Crystal, Symmetry, Theory, Remark, Energy of mixing from Sn5CdSe6 and Sn5CdTe6 in the C2/m structure [meV/atom]
monoclinic Sn5CdTeSe5, No. 8, HSE06 hybrid DFT, doubtful: it includes the strain energy of another functional's geometry, 2.318
Sn5CdTe3Se3, P1, HSE06 hybrid DFT, doubtful: it includes the strain energy of another functional's geometry, 3.798